Ge₃Si₄C₃ (Cm), at 4 GPa by r2SCAN => density 4.378 g/cm³, average nearest-neighbor distance ⟨dNN⟩ 1.999 angstrom, volumetric strain -2.735 %
SrRh₂Se₆ (P3̄1m) by PBEsol => density 6.200 g/cm³, average nearest-neighbor distance ⟨dNN⟩ 2.550 angstrom, lattice constant a 6.905 angstrom, unit-cell parameter c 4.976 angstrom, average of the 2 shortest interatomic distances from the Se site 2.493 angstrom
V2MoSn (Ama2) by r2SCAN => density 8.465 g/cm³, average nearest-neighbor distance ⟨dNN⟩ 2.554 angstrom, lattice constant a 4.976 angstrom, lattice constant b 7.025 angstrom, unit-cell parameter c 7.105 angstrom, average of the 12 shortest interatomic distances from the Sn site 2.791 angstrom
W₃Nb (Cmcm) by r2SCAN => density 16.34 g/cm³, average nearest-neighbor distance ⟨dNN⟩ 2.761 angstrom, lattice constant a 6.404 angstrom, lattice constant b 9.047 angstrom, unit-cell parameter c 4.522 angstrom, average of the 8 shortest interatomic distances from the W site 2.770 angstrom
MoW3Se7Te (P3m1) by r²SCAN+D3(BJ) => density 8.719 g/cm³, average nearest-neighbor distance ⟨dNN⟩ 2.545 angstrom, lattice constant a 3.325 angstrom, unit-cell parameter c 26.42 angstrom, average of the 6 shortest interatomic distances from the Mo site 2.607 angstrom
Ni3S4 (C2/m) by r2SCAN => density 5.039 g/cm³, average nearest-neighbor distance ⟨dNN⟩ 2.276 angstrom, lattice constant a 11.67 angstrom, lattice constant b 3.408 angstrom, unit-cell parameter c 5.774 angstrom, angle β between the conventional lattice vectors a and c 119.1 deg [experiment: Ni3S4 (polydymite, Fd-3m): density 4.74 g/cm³]
TaIrCo₄ (F4̄3m), -1.5% (001) biaxial strain by PBEsol => density 14.45 g/cm³, average nearest-neighbor distance ⟨dNN⟩ 2.415 angstrom, shortest Co–neighbor distance in the first coordination shell 2.276 angstrom, first-shell Co bond distance (max.) 2.336 angstrom, out-of-plane strain ε⊥ for the (001) orientation 1.325 %
SrMg₂P₂O₈ (R3m) by HSE06 => density 3.727 g/cm³, average nearest-neighbor distance ⟨dNN⟩ 1.658 angstrom, lattice constant a 5.236 angstrom, unit-cell parameter c 18.36 angstrom, average of the 4 shortest interatomic distances from the P site 1.532 angstrom